Computed values

According to LAK, LaTaSi (lanthanum tantalum silicide) (P4/nmm, tetragonal) (lattice fixed to that of LaZrSi) has a DOS near EF (about ±0.2 eV) of 0.762 states/eV per atom.

At the HSE06 level, ordered Mg₀.₇₅Zn₀.₂₅O (Pm3̄m, cubic) (ε_biax = +1% in the (001) plane) shows a calculated electronic band gap of 3.95 eV.

According to HSE06, ordered In₁.₅Al₀.₅Se₃ (R3, rhombohedral) (ε_biax = +1.5% in the (0001) plane) has a calculated direct band gap of 0.557 eV.

According to HSE06, AlBN2 (R3m) (at 6 GPa) has a calculated direct band gap of 5.206 eV.